{"formula": "Pb2CGe(10-10) surface", "sg": "P63mc, no. 186", "case": "10.7 Å film", "xc": "PBEsol", "remark": "doubtful: it includes the strain energy of another functional's geometry", "E_surf [J m-2]": 0.4}
{"formula": "NiSi (nickel monosilicide)", "sg": "Pmmn, no. 59", "case": "(100)-oriented surface, 5.9 Å film", "xc": "r2SCAN", "remark": "doubtful: it includes the strain energy of another functional's geometry", "E_surf [J m-2]": 1.6}
{"formula": "ordered W0.5Mo0.5N(100) surface", "sg": "Imm2, no. 44", "case": "5.7 Å film", "xc": "PBE", "E_surf [J m-2]": 1.8}
{"formula": "Ba2Ge(010) surface", "sg": "Pnma, no. 62", "case": "10.9 Å film", "xc": "PET-MAD-S 1.6 (machine-learned potential)", "E_surf [J m-2]": 0.5}
{"formula": "chalcopyrite magnesium silicon nitride(110) surface", "sg": "I-42d, no. 122", "case": "9.8 Å film", "xc": "r2SCAN", "remark": "doubtful: it includes the strain energy of another functional's geometry", "E_surf [J m-2]": 2.2}
{"formula": "WGeSi(100) surface", "sg": "I4mm, no. 107", "case": "8.1 Å film", "xc": "LDA", "remark": "doubtful: it includes the strain energy of another functional's geometry", "E_surf [J m-2]": 2.6}
{"formula": "SnPb2SSe2(11-20) surface", "sg": "P3m1, no. 156", "case": "8.6 Å film", "xc": "LAK", "remark": "doubtful: it includes the strain energy of another functional's geometry", "E_surf [J m-2]": 0.1}
{"formula": "marcasite-type ruthenium ditelluride(100) surface", "sg": "Pnnm, no. 58", "case": "10.7 Å film", "xc": "PBEsol", "remark": "doubtful: it includes the strain energy of another functional's geometry", "E_surf [J m-2]": 1.5}
{"formula": "ordered Sn0.5Si0.5O2(010) surface", "sg": "Cmmm, no. 65", "case": "9.8 Å film", "xc": "r2SCAN", "E_surf [J m-2]": 1.5}
{"formula": "ordered Zr0.5Ti0.5O2(100) surface", "sg": "Pmn21, no. 31", "case": "3.9 Å film", "xc": "SevenNet-l3i5 (machine-learned potential)", "E_surf [J m-2]": 0.4}
{"formula": "rhombohedral aluminium carbide(11-20) surface", "sg": "R-3m, no. 166", "case": "8.3 Å film", "xc": "LDA", "remark": "doubtful: it includes the strain energy of another functional's geometry", "E_surf [J m-2]": 2.1}
{"formula": "LiAlO2 (lithium aluminum oxide)", "sg": "P41212, no. 92", "case": "(001)-oriented surface, 7.8 Å film", "xc": "rigid-ion Morse (force field)", "E_surf [J m-2]": 2.0}
{"formula": "C49 zirconium disilicide(001) surface", "case": "7.3 Å film", "xc": "SevenNet-0 (machine-learned potential)", "E_surf [J m-2]": 1.7}
{"formula": "CSi3(11-20) surface", "sg": "R3m, no. 160", "case": "8.3 Å film", "xc": "PBEsol", "E_surf [J m-2]": 1.0}
{"formula": "ε-dititanium nitride(001) surface", "case": "4.5 Å film", "xc": "PBE", "E_surf [J m-2]": 2.6}
{"formula": "rock-salt barium monoxide(001) surface", "sg": "Fm-3m, no. 225", "case": "8.4 Å film", "xc": "r2SCAN+D3(BJ)", "E_surf [J m-2]": 0.6}
{"formula": "InBi", "sg": "P4/nmm", "case": "(100) surface, 9.8 Å film", "xc": "PBE", "remark": "doubtful: it includes the strain energy of another functional's geometry", "E_surf [J m-2]": 0.4}
{"formula": "AlBN2(010) surface", "sg": "Pmc21, no. 26", "case": "5.0 Å film", "xc": "PBE", "E_surf [J m-2]": 1.5}
{"formula": "WTaSi4(010) surface", "sg": "Cmmm, no. 65", "case": "16.0 Å film", "xc": "SevenNet-l3i5 (machine-learned potential)", "E_surf [J m-2]": 1.5}
{"formula": "C14 Cr2Hf(10-10) surface", "case": "13.0 Å film", "xc": "PBEsol", "E_surf [J m-2]": 2.9}
{"formula": "ZnMg5O6(010) surface", "sg": "Cmmm, no. 65", "case": "12.7 Å film", "xc": "LAK", "remark": "doubtful: it includes the strain energy of another functional's geometry", "E_surf [J m-2]": 1.0}
{"formula": "NiCoGeSi(010) surface", "sg": "Pmc21, no. 26", "case": "17.5 Å film", "xc": "SevenNet-l3i5 (machine-learned potential)", "E_surf [J m-2]": 1.7}
{"formula": "IrMn3(0001) surface", "sg": "P63/mmc, no. 194", "case": "6.1 Å film", "xc": "PBE", "remark": "doubtful", "E_surf [J m-2]": 2.8}
{"formula": "zinc-blende indium(III) phosphide(110) surface", "sg": "F-43m, no. 216", "case": "12.5 Å film", "xc": "PBE+D3(BJ)", "E_surf [J m-2]": 0.8, "experimental value": "surface energy 0.86 J/m² ((110) face, fracture surface energy)"}